Calculated properties

CsHO [Pnma], (110) surface, 9.2 Å film by hybrid DFT (HSE06) => separation of the film's two opposite outermost atomic planes 9.331 Å, separation of the closest pair of atoms 0.959 Å
CsCl-type CsH [Pm-3m], (110) surface, 15.8 Å film by DFT (r2SCAN) => separation of the film's two opposite outermost atomic planes 13.49 Å, separation of the closest pair of atoms 3.190 Å
NaMgCuF6 [P312], (11-20) surface, 7.7 Å film by hybrid DFT (HSE06) => separation of the film's two opposite outermost atomic planes 6.946 Å
NaSr3Sb2H [Immm], (100) surface, 11.8 Å film by DFT (r2SCAN) => separation of the film's two opposite outermost atomic planes 11.03 Å, separation of the closest pair of atoms 2.245 Å
Ca2AsH [P4/nmm], (100) surface, 8.7 Å film by hybrid DFT (HSE06) => separation of the film's two opposite outermost atomic planes 7.573 Å, separation of the closest pair of atoms 2.212 Å
tetragonal MgLa₂Y(100) slab [I4̄m2], film 9.9 angstroms in thickness by DFT (r2SCAN) => separation of the film's two opposite outermost atomic planes 7.611 Å
tetragonal SrBe₂PAs(100) slab [I4mm], film 5.6 angstroms in thickness by DFT (r2SCAN) (remark: doubtful: the cells may differ in a second way, such as a distortion that only some of them made, so their differences needn't come from the stated change) => separation of the film's two opposite outermost atomic planes 4.178 Å
Rb2H2Te [C2/c], (010) surface, 8.9 Å film by hybrid DFT (HSE06) => separation of the film's two opposite outermost atomic planes 7.191 Å, separation of the closest pair of atoms 0.750 Å
monoclinic TlZnCl₃(001) slab [C2/m], film 19.4 angstroms in thickness by hybrid DFT (HSE06) (remark: doubtful: the cell may not be fully relaxed) => separation of the film's two opposite outermost atomic planes 17.45 Å
tetragonal Cs₂AuH₅(100) slab [I4mm], film 9.3 angstroms in thickness by hybrid DFT (HSE06) => separation of the film's two opposite outermost atomic planes 8.417 Å, separation of the closest pair of atoms 1.625 Å
tetragonal Nb₅WMn₄(101) slab [P4/mmm], film 6.0 angstroms in thickness by DFT-PBEsol => separation of the film's two opposite outermost atomic planes 5.146 Å
trigonal CsGaBiH(112̄0) slab [P3m1], film 11.3 angstroms in thickness by DFT-PBEsol => separation of the film's two opposite outermost atomic planes 11.24 Å, separation of the closest pair of atoms 1.614 Å
orthorhombic Sr₂PtH₆(110) slab [Cmce], film 7.7 angstroms in thickness by hybrid DFT (HSE06) => separation of the film's two opposite outermost atomic planes 7.050 Å, separation of the closest pair of atoms 1.649 Å
orthorhombic NaCa₃Bi₂H(100) slab [Immm], film 11.5 angstroms in thickness by DFT (r2SCAN) => separation of the film's two opposite outermost atomic planes 10.94 Å, separation of the closest pair of atoms 2.253 Å
tetragonal IrAu₂Zn₅(100) slab [I4/mmm], film 10.0 angstroms in thickness by DFT (r2SCAN) (remark: doubtful: the cells may differ in a second way, such as a distortion that only some of them made, so their differences needn't come from the stated change) => separation of the film's two opposite outermost atomic planes 8.513 Å
artroeite (H₂PbAlO₂F₃), (010) facet, film 11.6 angstroms in thickness by hybrid DFT (HSE06) => separation of the film's two opposite outermost atomic planes 10.22 Å, separation of the closest pair of atoms 0.970 Å
trigonal K₂CuIrH₆(112̄0) slab [P3̄m1], film 8.4 angstroms in thickness by hybrid DFT (HSE06) => separation of the film's two opposite outermost atomic planes 7.990 Å, separation of the closest pair of atoms 1.663 Å
AcOH [F-43m], (110) surface, 10.3 Å film by hybrid DFT (HSE06) => separation of the film's two opposite outermost atomic planes 8.861 Å, separation of the closest pair of atoms 2.386 Å
tetragonal Hf₂PdH₂(101) slab [I4/mmm], film 9.2 angstroms in thickness by DFT (r2SCAN) => separation of the film's two opposite outermost atomic planes 8.036 Å, separation of the closest pair of atoms 1.923 Å
SrAl2H2 [P-3m1], (11-20) surface, 6.8 Å film by DFT-PBEsol => separation of the film's two opposite outermost atomic planes 4.496 Å, separation of the closest pair of atoms 1.718 Å
cubic KSrRhH₆(110) slab [F4̄3m], film 8.1 angstroms in thickness by hybrid DFT (HSE06) => separation of the film's two opposite outermost atomic planes 7.628 Å, separation of the closest pair of atoms 1.633 Å
monoclinic Li₂HgHF₆(100) slab [C2/m], film 11.2 angstroms in thickness by DFT (r2SCAN) => separation of the film's two opposite outermost atomic planes 9.957 Å, separation of the closest pair of atoms 1.052 Å
rhombohedral CaZnAsH(112̄0) slab [R3̄m], film 8.2 angstroms in thickness by hybrid DFT (HSE06) => separation of the film's two opposite outermost atomic planes 6.539 Å, separation of the closest pair of atoms 1.669 Å
tetragonal Ga₃Al₂As₂Sb₃(100) slab [I4̄m2], film 6.3 angstroms in thickness by hybrid DFT (HSE06) (remark: doubtful: the cells may differ in a second way, such as a distortion that only some of them made, so their differences needn't come from the stated change) => separation of the film's two opposite outermost atomic planes 4.876 Å